DFT results

| formula | case | method | minimum Ru-Ru bond length between adsorbate and surface [Å] | internal Ru-P bond length of the adsorbate [Å] | longest intra-adsorbate F-P bond length [Å] |
|---|---|---|---|---|---|
| Ru(PF3) adsorbed on Ru(0001) precovered with 5.9 CO per nm² | 1.02 nm² cell | rev-vdW-DF2 | 2.57 | 2.22 | 1.58 |